DFT results

Calculations on Fe on Ga's site next to interstitial N in wurtzite GaN in P63mc (charge -1, spin 3/2, about Cs symmetry, nucleus: Ga with 4 N at 1.91 to 1.98 Å, 3.24 Å from the atom with the most spin, mean of 2 alike) with r²SCAN on HSE06 geometries (remark: the isotropic part lacks core polarization; in a test radical the isotropic part was over 25% off the all-electron value) yield an isotropic hyperfine parameter a(⁶⁹Ga) of 7.21 MHz and a ⁶⁹Ga anisotropic hyperfine parameter b (A∥ = a + 2b) of 0.74 MHz.

With PBEsol on HSE06 geometries, we obtain for a Si-for-As substitution paired with a missing As atom in zincblende GaAs in F-43m, No. 216 (charge +1, spin 1/2, about Cs symmetry, nucleus: Ga with 3 As at 2.45 to 2.46 Å, with the most spin) (remark: this charge is never the stable one; the isotropic part lacks core polarization) an isotropic hyperfine parameter a(⁶⁹Ga) of 552 MHz and a ⁶⁹Ga anisotropic hyperfine parameter b (A∥ = a + 2b) of 57.1 MHz.